- Al1 N3 Sc2 (I4/mmm): PBE calculated minimum direct band gap 0.416 eV
- O6 Pb2 Sc1 Ta1 (Amm2): SevenNet-0+D3(BJ) (machine-learned potential) VRH shear modulus G 46.69 GPa, modulus of elasticity (Hill average) 123.0 GPa